Calculated properties

When anhydrite (calcium sulfate) in Cmcm is calculated with HSE06@PBE, the calculated band-gap energy is 8.11 eV.
When Hf$_2$Ti$_2$CN$_3$ in Pmm2 (strained +3.6% in shear between [010] and [001]) is calculated with WC, the density of states within about 0.2 eV of the Fermi energy is 0.360 states/eV per atom.
We ran PBE+D3(BJ) on ordered Si$_{0.5}$Ge$_{1.5}$N$_2$O in P1 (-1.6% strain applied along the [010] axis) (remark: doubtful) and found that its direction-averaged hole mass m$_h$ (harmonic mean) is 2.788 m_0.
We ran PET-OMAD-S (machine-learned potential) on hexagonal diamond silicon in P6$_3$/mmc (+0.5% equibiaxial strain in (10$\bar{1}$0)) and found that its total energy per atom referenced to zero strain is 0.571 meV atom⁻¹ and its average in-plane stress (σ$_{xx}$ + σ$_{yy}$)/2 (tensile > 0) is 0.901 GPa.
We ran PBE+D3(BJ) on Ba3Sn2 in P43212 (-0.5% uniaxial strain along [001]) (remark: doubtful: the k-points may have missed a band edge, or a crossing of bands) and found that its conduction-band effective mass is 1.33 m_0.
We ran optB86b-vdW on MgCd$_5$Se$_3$Te$_3$ in P3m1 and found that its volume per atom is 31.6 Å³ per atom.
We ran rVV10 on GePbC$_2$ in P$\bar{6}$m2 and found that its calculated density is 6.640 g cm⁻³, its average distance from each atom to its closest neighbor is 2.056 Å, its lattice parameter along the a axis is 3.561 Å, its lattice constant c is 6.921 Å and its average of the 3 shortest interatomic distances from the Pb site is 2.056 Å.
When monoclinic In₃TeSeS in Cm (at a pressure of 4.5 GPa) is calculated with PBE+D3(BJ) (remark: doubtful: the gap is so narrow that the bands may be inverted), the conduction-band effective mass is 0.10 m_0.
When Ti$_2$CrN$_3$ in Immm (+1.6% biaxial strain in (001), no Poisson relaxation) is calculated with GGA-PBEsol, the average distance from each atom to its closest neighbor is 2.076 Å, the shortest Cr–neighbor distance in the first coordination shell is 2.079 Å and the maximum first-shell Cr–neighbour separation r$_{max}$ is 2.122 Å.
When ZrSeTe in P$\bar{6}$m2 is calculated with PBE+D3(BJ), the volume per atom is 26.7 Å³ per atom.
When ordered Sn$_{0.25}$Si$_{0.75}$ in P3m1 (+0.8% strain applied along the [11$\bar{2}$0] axis) is calculated with PET-OMAD-S (machine-learned potential), the total energy per atom referenced to zero strain is 0.408 meV atom⁻¹ and the uniaxial stress (tension positive) is 0.720 GPa.
We ran GGA-PBE on CoWP in Pnma (+1% biaxial strain in the (001) plane, other dimensions held) and found that its average distance from each atom to its closest neighbor is 2.263 Å, its shortest P–neighbor distance in the first coordination shell is 2.202 Å and its maximum first-shell P–neighbour separation r$_{max}$ is 2.640 Å.
When Cs$_3$TaNb$_2$O$_9$ in Cm (in the unit cell of Rb$_3$TaNb$_2$O$_9$) is calculated with GGA-PBEsol, the average distance from each atom to its closest neighbor is 2.087 Å and the average of the 12 shortest interatomic distances from the Cs site is 2.866 Å.
When ordered CdSe$_{0.5}$Te$_{0.5}$ in P3m1 is calculated with HSE, the calculated band-gap energy is 1.23 eV.
We ran PET-MAD-S 1.6 (machine-learned potential) on LuTlTe2 in I4/mcm and found that its heat of formation is -0.98 eV per atom.
We ran TPSS on In$_5$NAs$_4$ in I$\bar{4}$m2 (remark: doubtful: it includes the strain energy of another functional's geometry) and found that its heat of formation is -0.04 eV per atom.